- (101) surface of α-cristobalite SiO2 with a single-silanol density of 4.9 nm⁻², C atom (in a molecule with no bond to the surface; bonded to N and 3 C; one of 2 alike) of intact adsorbed SiH2(NHtBu)2, coverage 0.61 × 10¹⁴ cm⁻²: PBEsol ΔSCF on r²SCAN+rVV10 geometries (remark: its lab check passed, but had no case like this) BE(C 1s) relative to E_vac of the surface prior to adsorption (single-line experimental calibration) 291.84 eV